DFT results

[DFT-r2SCAN] amorphous Ga-Zn oxide (Ga:Zn = 1:5), Zn atom (with a share of the trapped electrons; neighbours O at 1.94, 2.10 and 2.13 Å; nearest metal Zn at 2.38 Å; 1.65 Å from the defect) at an O vacancy (charge 0; the missing O was bonded to 4 Zn; nearest metals Zn at 1.6 Å, Zn at 1.7 Å, Zn at 1.9 Å, Zn at 2.4 Å and Zn at 3.1 Å) (remark: such values missed their lab check; a learned potential made the glass): nuclear quadrupole coupling constant C_Q of ⁶⁷Zn = -24.3 MHz, electric field gradient asymmetry parameter = 0.71
[HSE06 on r²SCAN geometries] amorphous Ga-Zn mixed oxide with a molar Ga-to-Zn ratio of 1:2, Zn atom (bonded to 4 O; 3.99 Å from the defect) at an O vacancy holding two H (charge +2; as one H on metal and a hydroxyl; the missing O was bonded to 1 Ga and 3 Zn; nearest metals Ga at 1.7 Å, Zn at 2.3 Å, Zn at 2.8 Å, Zn at 3.0 Å and Zn at 3.4 Å) (remark: such values missed their lab check; a learned potential made the glass): nuclear quadrupole coupling constant C_Q of ⁶⁷Zn = -7.1 MHz
[DFT-r2SCAN] amorphous Ga-Zn mixed oxide with a molar Ga-to-Zn ratio of 1:1, Zn atom (bonded to 4 O; 3.52 Å from the defect) at interstitial H (charge -1; as H on metal; nearest metals Zn at 1.6 Å, Ga at 1.8 Å, Zn at 2.4 Å, Ga at 3.0 Å and Zn at 3.1 Å) (remark: such values missed their lab check; a learned potential made the glass; usually not the lowest form at this charge): nuclear quadrupole coupling constant C_Q of ⁶⁷Zn = 21.8 MHz, electric field gradient asymmetry parameter = 0.28
[LAK on r²SCAN geometries] amorphous In-Zn mixed oxide with a molar In-to-Zn ratio of 1:3, Zn atom (bonded to 4 O at 1.92 to 2.11 Å), pristine, quenched model 5 (remark: such values missed their lab check; a learned potential made the glass): nuclear quadrupole coupling constant C_Q of ⁶⁷Zn = 24.4 MHz
[LAK on r²SCAN geometries] amorphous 1:3:6 indium-gallium-zinc oxide, Zn atom (bonded to 3 O; to 5 O without the defect; 2.56 Å from the defect) at an O vacancy (charge +2; the missing O was bonded to 1 Ga and 3 Zn; nearest metals Zn at 2.2 Å, Ga at 2.3 Å, Zn at 2.5 Å, Zn at 2.6 Å and Ga at 3.1 Å) (remark: such values missed their lab check; a learned potential made the glass; includes a lasting rearrangement of the glass): nuclear quadrupole coupling constant C_Q of ⁶⁷Zn = 40.3 MHz
[DFT-r2SCAN] amorphous InGaZnO4 (cooled at 3 K/ps), Zn atom (bonded to 5 O; 3.58 Å from the defect) at an O vacancy holding one H (charge -1; as H on metal; the missing O was bonded to 2 In and 2 Zn; nearest metals In at 1.7 Å, Zn at 1.9 Å, In at 2.1 Å, Zn at 2.4 Å and Ga at 3.4 Å) (remark: such values missed their lab check; a learned potential made the glass; it may ionize in a larger cell; metals trap two of the electrons, and in HSE06 such forms are almost never as stable as charge +1): nuclear quadrupole coupling constant C_Q of ⁶⁷Zn = -16.2 MHz, electric field gradient asymmetry parameter = 0.71
[DFT-r2SCAN] amorphous Ga-Zn mixed oxide with a molar Ga-to-Zn ratio of 2:1, Zn atom (bonded to 4 O; 2.82 Å from the defect) at interstitial H (charge -1; as a hydroxyl; nearest metals Ga at 2.4 Å, Zn at 2.5 Å, Ga at 2.7 Å, Zn at 2.8 Å and Ga at 2.9 Å) (remark: such values missed their lab check; a learned potential made the glass; metals trap two of the electrons; includes a lasting rearrangement of the glass): nuclear quadrupole coupling constant C_Q of ⁶⁷Zn = 32.7 MHz, electric field gradient asymmetry parameter = 0.23
[HSE06 on r²SCAN geometries] amorphous In-Zn oxide (In:Zn = 1:5), Zn atom (bonded to 4 O; to 5 O without the defect; 3.40 Å from the defect) at interstitial H (charge -1; as H on metal; nearest metals Zn at 1.6 Å, Zn at 1.8 Å, Zn at 2.2 Å, Zn at 3.3 Å and Zn at 3.3 Å) (remark: such values missed their lab check; a learned potential made the glass; usually not the lowest form at this charge; includes a lasting rearrangement of the glass): nuclear quadrupole coupling constant C_Q of ⁶⁷Zn = -18.8 MHz
[DFT-r2SCAN] amorphous In-Zn mixed oxide with a molar In-to-Zn ratio of 1:2, Zn atom (bonded to 4 O; to 5 O without the defect; 3.25 Å from the defect) at interstitial H (charge -1; as a hydroxyl; nearest metals Zn at 2.7 Å, In at 2.7 Å, Zn at 2.8 Å, Zn at 3.1 Å and Zn at 3.1 Å) (remark: such values missed their lab check; a learned potential made the glass; it may ionize in a larger cell; metals trap two of the electrons, and in HSE06 such forms are almost never as stable as charge +1; includes a lasting rearrangement of the glass): nuclear quadrupole coupling constant C_Q of ⁶⁷Zn = 34.2 MHz, electric field gradient asymmetry parameter = 0.31